Calculated properties

## tetragonal Sn₃GeSi₂ in I-4m2, tetragonal, neutral missing Ge atom (v_Ge), 30-site supercell, all Δμ = 0 relative to the elemental phases
PET-OMat-S (machine-learned potential) results
formation energy E_f: 1.62 eV

## monoclinic TaV₂N (tantalum vanadium nitride) in C2/m, monoclinic
PET-OMat-S (machine-learned potential) results
bulk modulus B0: 227 GPa

## orthorhombic SnSi₃C (010) in Imm2, orthorhombic, film thickness 7.5 Å
r2SCAN results
work function: 4.72 eV

## monoclinic ordered In₀.₂₅Al₀.₇₅As₀.₇₅Sb₀.₂₅ in Pm, monoclinic
HISS results
computed width of the largest electronic gap close to EF: 1.698 eV
computed HOMO-LUMO energy gap ΔEHL: 1.698 eV

## KFeSSe in P2, neutral Fe vacancy (site 2 of 2), 48-atom cell
MN15 results
net spin magnetic moment per cell: 4 μ_B
largest single-site spin moment (m_max): 3.581 μ_B

## tetragonal YTaGe (yttrium tantalum germanide) in I4/mmm, tetragonal, neutral missing Ta atom (v_Ta), periodic cell with 30 atoms
r2SCAN results
density of states within about 0.4 eV of the Fermi energy: 0.819 states/eV per atom

## tetragonal Ta-Mo compound TaMo in P4mm, tetragonal, neutral missing Mo atom (v_Mo) (next to 9 Mo and 5 Ta), periodic cell with 24 atoms
r2SCAN results
density of states within about 0.4 eV of the Fermi energy: 0.850 states/eV per atom

## tetragonal MnYSiN in P4/nmm, tetragonal
MACE-MPA-0 (machine-learned potential) results
heat of formation: -1.01 eV/atom

## rhombohedral ordered Cd₀.₅Zn₀.₅S₀.₇₅Se₀.₂₅ in R3m, rhombohedral
PBEsol results
V/N: 22.7 Å3/atom

## orthorhombic Ta₃TeS in Cmcm, orthorhombic
rMS-RPBEl results
remark: doubtful: it includes the strain energy of another functional's geometry
energy relative to the composition-weighted average of Ta₃Te₂ and Ta₃S₂ in their I4/mmm forms: -22.88 meV per atom

## orthorhombic Sc₂S₃ (scandium sulfide) in Fddd, orthorhombic, (001) facet, film thickness 16.4 Å
HSE06 results
E_surf: 0.54 J/m^2

## trigonal RbCrVCl₆ (rubidium chromium vanadium chloride) in P312, trigonal, (11-20) facet, film thickness 6.2 Å
HSE12s results
magnetic moment: 0.67 μ_B/atom

## tetragonal BeSr₃N₂O (110) in P4/mmm, tetragonal, film thickness 13.2 Å
LDA results
ionization potential (IP): 3.15 eV

## monoclinic Zr₃Hf₃CN₃ in Cm, monoclinic
r2SCAN results
cell parameter a: 5.636 Å
b: 3.254 Å
unit-cell edge length c: 15.85 Å

## tetragonal AuGaSe₂ (gold gallium selenide) in I-42m, tetragonal, (101) facet, film thickness 10.3 Å
WC results
computed bandgap: 1.61 eV

## Zr-Fe-Rh compound Zr₃Fe₂Rh, thin film exposing the (110) face, around 9 Å thick, {110} surface in the parent cubic setting, substitutional Ru on the outermost Fe sites
HSE12 results
remark: doubtful
work function: 4.37 eV

## YMn6Ge6 in P6/mmm, (10-11) surface, 11.6 Å film
r2SCAN results
E_surf: 1.33 J/m^2

## tetragonal Hf₂NiSi₂ (hafnium nickel silicide) in P4/mbm, tetragonal
BLYP results
density of states within about 0.4 eV of the Fermi energy: 0.394 states/eV per atom

## KHoS2 in R-3m, (11-20) surface, 4.0 Å film
r2SCAN results
remark: not the ground state
E_surf: 0.60 J/m^2

## rhombohedral In₄CdSb₄S (11-20) in R3m, rhombohedral, film thickness 4.5 Å
HSE06 results
computed bandgap: 1.78 eV

## monoclinic Fe-Pt-Ni compound Fe₂Pt₅Ni₅ in C2/m, monoclinic, neutral missing Ni atom (v_Ni) (next to 4 Ni and 8 Pt), 36-site supercell, all Δμ = 0 relative to the elemental phases
SOGGA results
remark: doubtful: it includes the strain energy of another functional's geometry
formation energy E_f: 1.73 eV

## Ru2NiAl2 in I4mm
r2SCAN results
computed bandgap: 0.00 eV

## monoclinic AlGa₅As₅Sb in Cm, monoclinic, Bi dopant on a Sb site (Bi_Sb), 1/4 substitution
DD-r2SCANH results
computed width of the largest electronic gap close to EF: 1.240 eV
computed HOMO-LUMO energy gap ΔEHL: 1.240 eV

## monoclinic Ta₂WMo₂Si₃ (tantalum tungsten molybdenum silicide) in C2/c, monoclinic, neutral Mo-on-Si antisite (Mo_Si) (next to 4 Mo, 2 Si and 4 Ta), 32-site supercell, all Δμ = 0 relative to the elemental phases
r2SCAN results
formation energy E_f: 3.09 eV

## orthorhombic NaCa₃Bi₂H (sodium calcium bismuth hydride) in Immm, orthorhombic, (100) facet, film thickness 6.9 Å
r2SCAN results
E_surf: 0.95 J/m^2

## tetragonal Sr₂Mg₄InGe₃ (strontium magnesium indium germanide) in P-4m2, tetragonal
HISS results
density of states within about 0.4 eV of the Fermi energy: 0.194 states/eV per atom

## PtNi5 in P4/mmm, (101) surface, 12.5 Å film
mBEEF results
magnetic moment: 0.73 μ_B/atom

## orthorhombic Ru-Pt-Ni-Al compound RuPtNi₃Al₃ in Amm2, orthorhombic
LDA results
density of states within about 0.4 eV of the Fermi energy: 0.602 states/eV per atom

## ullmannite-type IrSbSe in P213
PBEsol results
heat of formation: -0.47 eV/atom

## orthorhombic TaMoSi (tantalum molybdenum silicide) in Ima2, orthorhombic
PBEsol results
density of states within about 0.2 eV of the Fermi energy: 0.782 states/eV per atom
isotropic shear modulus μ (Hill approximation): 118.3 GPa
VRH-averaged elastic modulus E: 304.8 GPa
ν (Hill average): 0.288
longitudinal sound speed in the polycrystalline material: 5.953 km s⁻¹
transverse elastic wave velocity in the polycrystal: 3.246 km s⁻¹

## monoclinic Pb₅SnS₆ (lead tin sulfide) in P2/m, monoclinic, (110) facet, film thickness 7.2 Å
LDA results
computed smallest valence-to-conduction band gap at the same k-point: 0.924 eV

## triclinic TiHf₂NbTe₈ (titanium hafnium niobium telluride) in P1, triclinic, Se dopant on a Te site (Se_Te) (site 8 of 8), 1/16 substitution
r2SCAN+D3(BJ) results
cell parameter a: 3.822 Å
b: 6.637 Å
unit-cell edge length c: 13.94 Å
mean dopant–neighbour distance over the 3 closest atoms: 2.640 Å
relative variation of the volume per atom: -1.041 %